DFT results

| Formula | Symmetry | Case | Method | Result |
|---|---|---|---|---|
| BrNSn2 | - | ultrathin sheet, uniaxially strained in-plane by +0.8%, normal to a shortest lattice vector | HSE06@PBE | electron affinity (EA) 4.59 eV |
| CuLiS | F-43m | at a pressure of 4 GPa | r2SCAN+D3(BJ) | frequency of the lowest Γ-point optical mode (negative values denote imaginary frequencies) 194.2 cm-1; mean electronic dielectric constant ε_∞ 6.509 |
| alpha-INZr | - | - | PBE+D3(BJ) | frequency of the lowest Γ-point optical mode (negative values denote imaginary frequencies) 40.03 cm-1 |
| ThPb | I41/amd | - | PBEsol | DOS near E_F (about ±0.2 eV) 0.989 states/eV per atom; average Fermi velocity 3.866 10⁵ m/s |
| S2SeTeTi2 | P3m1 | - | PBE | DOS near E_F (about ±0.2 eV) 0.474 states/eV per atom |
| AsNbO6Sr2 | P4/mmm | - | PBEsol | DOS near E_F (about ±0.2 eV) 0.075 states/eV per atom |
| GeS4Sb2 | R3m | +1.5% uniaxial strain parallel to [11-20] | rev-vdW-DF2 | V/N 23.3 A^3/atom |
| CaSc2ZrO6 | R32 | - | BLYP | calculated E_g^dir 3.231 eV |